DFT results

The ligand transfer F* + BCl3 → Cl* + BFCl2, which hands Cl to a top Y atom (originally bonded to 8 F) on (010)-oriented YF3 surface (1.66 nm² surface cell) was studied in r2SCAN+rVV10 (remark: not checked against measurements), where its ΔE of the deepest bound state found vs. the separated reactants equals -1.59 eV and its reaction energy from the strongest-bound state located to the separated products equals 1.10 eV.
The ligand transfer F* + HCl → Cl* + HF, which hands Cl to a top Hf atom (originally bonded to 6 F) on (-111)-oriented HfF4 surface (1.78 nm² surface cell) was studied in r2SCAN+rVV10 (remark: not checked against measurements), where its ΔE of the deepest bound state found vs. the separated reactants equals -0.63 eV and its reaction energy from the strongest-bound state located to the separated products equals 0.85 eV.
Within r2SCAN+rVV10, the ligand transfer F* + SiHCl(CH3)2 → Cl* + SiHF(CH3)2, which hands Cl to a top Ga atom (originally bonded to 5 F) on GaF3(01-12) slab at its fivefold-coordinated site (2.01 nm² surface cell) (remark: not checked against measurements) is found to have a ΔE of the deepest bound state found vs. the separated reactants of -2.05 eV.
The ligand transfer F* + Ga(CH3)3 → CH3* + GaF(CH3)2, which hands CH3 to a top Al atom (originally bonded to 6 F) on α-AlF3(01-12) at its sixfold site (1.92 nm² cell) was studied in ωB97M-V//r2SCAN+rVV10 (remark: not checked against measurements), where its ΔE of the deepest bound state found vs. the separated reactants equals -2.10 eV and its reaction energy from the strongest-bound state located to the separated products equals 2.83 eV.
Within rev-vdW-DF2//r2SCAN+rVV10, the ligand transfer F* + BCl3 → Cl* + BFCl2, which hands Cl to a top Zn atom (originally bonded to 4 F and 1 O) on fluorinated (10-10) facet of wurtzite-phase ZnO carrying 11.9 F per square nanometre (1.34 nm² surface cell) (remark: not checked against measurements; the surface is metastable, as it has a lower form) is found to have a ΔE of the deepest bound state found vs. the separated reactants of -1.75 eV and a reaction energy from the strongest-bound state located to the separated products of 0.67 eV.
Within rev-vdW-DF2//r2SCAN+rVV10, the ligand transfer F* + AlCl(CH3)2 → CH3* + AlFCl(CH3), which hands CH3 to a top Zr atom (originally bonded to 6 F) on (-111) surface of β-ZrF4 (1.80 nm² surface cell) (remark: not checked against measurements) is found to have a ΔE of the deepest bound state found vs. the separated reactants of -1.27 eV and a reaction energy from the strongest-bound state located to the separated products of 1.79 eV.
The ligand transfer F* + AlCl(CH3)2 → Cl* + AlF(CH3)2, which hands Cl to a top Mg atom (originally bonded to 5 F) on (110)-oriented MgF2 surface (1.58 nm² surface cell) was studied in ωB97M-V//r2SCAN+rVV10 (remark: not checked against measurements), where its ΔE of the deepest bound state found vs. the separated reactants equals -2.10 eV.
The ligand transfer F* + AlCl3 → Cl* + AlFCl2, which hands Cl to a top In atom (originally bonded to 6 F) on (01-12)-oriented InF3 surface (1.17 nm² surface cell) was studied in r2SCAN+rVV10 (remark: not checked against measurements), where its ΔE of the deepest bound state found vs. the separated reactants equals -3.22 eV and its reaction energy from the strongest-bound state located to the separated products equals 2.67 eV.
Within r2SCAN+rVV10, the ligand transfer F* + GaCl3 → Cl* + GaFCl2, which hands Cl to a top Ga atom (originally bonded to 3 F and 2 O) on fluorinated β-Ga2O3(010), θ(F) = 11.6 nm⁻² (1.37 nm² surface cell) (remark: not checked against measurements; the surface is metastable, as it has a lower form) is found to have a ΔE of the deepest bound state found vs. the separated reactants of -2.22 eV.
Within HSE06-D3(BJ)//r2SCAN+rVV10, the ligand transfer F* + BCl3 → Cl* + BFCl2, which hands Cl to a top Li atom (originally bonded to 5 F) on (100)-oriented LiF surface (1.18 nm² surface cell) (remark: not checked against measurements) is found to have a ΔE of the deepest bound state found vs. the separated reactants of -1.44 eV and a reaction energy from the strongest-bound state located to the separated products of 0.99 eV.
The ligand transfer F* + SiCl(CH3)3 → Cl* + SiF(CH3)3, which hands Cl to a top Al atom (originally bonded to 4 F and 2 O) on AlOF in amorphous form (1.39 nm² surface cell) was studied in r2SCAN+rVV10 (remark: not checked against measurements; one site of one small amorphous model; the starting site has a lower form), where its ΔE of the deepest bound state found vs. the separated reactants equals -1.56 eV and its reaction energy from the strongest-bound state located to the separated products equals 1.49 eV.
The ligand transfer F* + HCl → Cl* + HF, which hands Cl to a top La atom (originally bonded to 9 F) on (0001)-oriented LaF3 surface (1.33 nm² surface cell) was studied in r2SCAN+rVV10 (remark: not checked against measurements), where its ΔE of the deepest bound state found vs. the separated reactants equals -1.00 eV and its reaction energy from the strongest-bound state located to the separated products equals 0.84 eV.
The ligand transfer F* + SiCl4 → Cl* + SiFCl3, which hands Cl to a top Sc atom (originally bonded to 5 F) on ScF3(100) slab at its fivefold-coordinated site (1.62 nm² surface cell) was studied in HSE06-D3(BJ)//r2SCAN+rVV10 (remark: not checked against measurements), where its ΔE of the deepest bound state found vs. the separated reactants equals -1.24 eV and its reaction energy from the strongest-bound state located to the separated products equals 0.85 eV.
Within r2SCAN+rVV10, the ligand transfer F* + TiCl4 → Cl* + TiFCl3, which hands Cl to a top Ca atom (originally bonded to 7 F) on (111)-oriented CaF2 surface (1.52 nm² surface cell) (remark: not checked against measurements) is found to have a ΔE of the deepest bound state found vs. the separated reactants of -1.68 eV and a reaction energy from the strongest-bound state located to the separated products of 1.27 eV.
The ligand transfer F* + Ga(CH3)3 → CH3* + GaF(CH3)2, which hands CH3 to a top Hf atom (originally bonded to 5 F and 1 O) on amorphous HfO2 (6.7 F nm⁻²) (1.19 nm² surface cell) was studied in RPBE//r2SCAN+rVV10 (remark: not checked against measurements; one patch of a glass that a learned potential made; the surface is metastable, as it has a lower form), where its ΔE of the deepest bound state found vs. the separated reactants equals -0.12 eV and its reaction energy from the strongest-bound state located to the separated products equals 1.09 eV.